| Formula | Space group | Case | Functional | Cubic forces at classical thermal displacements percent of harmonic | Four phonon percent of heat carrying phonons scattering | Tunnelling percent of conductivity |
|---|---|---|---|---|---|---|
| magnesium gallium telluride (Mg$_{2}$Ga$_{2}$Te$_{5}$) | P$\bar{3}$m1 | at 300 K | r2SCAN+rVV10 | 22 | 14 | 3 |
| magnesium gallium selenide (Mg$_{3}$Ga$_{2}$Se$_{6}$) | R3 | at 300 K | r2SCAN+rVV10 | 20 | 8 | 2 |
| lithium sodalite (Li$_{4}$Al$_{3}$Si$_{3}$O$_{12}$Cl) | - | at 300 K | r²SCAN | 14 | 8 | 8 |
| La2CoTiO6 | P21/c | at 600 K | r2SCAN+U | 20 | 9 | 30 |
| Y3MnGaS7 | P63 | at 300 K | r²SCAN | 18 | 5 | 14 |
| intermetallic Ba$_{2}$CaBi$_{2}$ | Cmc2$_{1}$ | at 600 K | r2SCAN+rVV10 | 27 | 13 | 15 |
| cobalt manganese aluminum oxide (CoMnAlO$_{4}$) | P4$_{1}$22 | at 300 K | r2SCAN+U | 15 | 2 | 4 |
| Ba3In2P4 | C2/c | at 600 K | r2SCAN+rVV10 | 29 | 17 | 20 |
| CuSO$_{4}$ (copper sulphate) | C2/c | at 600 K | r²SCAN | 19 | 34 | 21 |
| spinel zinc aluminum selenide | - | at 300 K | r²SCAN | 17 | 5 | 5 |
| MgZnNI | Pnma | at 600 K | r²SCAN | 24 | 21 | 22 |
| BaAgAuSnSe$_{4}$ | C2 | at 300 K | r2SCAN+rVV10 | 23 | 20 | 15 |
| calcium zinc oxide (Ca$_{2}$ZnO$_{3}$) | Cmc2$_{1}$ | at 600 K | r²SCAN | 29 | 10 | 10 |
| ordered MgSe$_{0.5}$S$_{0.5}$ | P3m1 | at 300 K | r²SCAN | 21 | 12 | 0.00 |
| magnesium rhodium tin oxide (MgRh$_{2}$SnO$_{6}$) | R3 | at 300 K | r²SCAN | 14 | 2 | 0.00 |
| SrAg2SnSeS3 | P1 | at 300 K | r2SCAN+rVV10 | 22 | 19 | 32 |